Calculated properties

r²SCAN run on CuTiO3 (copper titanate) [Pnma, #62] finished: ΔEf = -2.18 eV per atom
RPA@PBEsol run on Hf2TlN [R3m, #160] (remark: doubtful: it includes the strain energy of another functional's geometry) finished: ΔEf = -0.88 eV per atom
HSE06+D3(BJ) run on Sn4S5Te3 [P3m1] (remark: doubtful: it includes the strain energy of another functional's geometry) finished: ΔEf = -0.35 eV per atom
vdW-DF2 run on La2Pt [Pnma, #62] (remark: doubtful: it includes the strain energy of another functional's geometry) finished: ΔEf = -0.87 eV per atom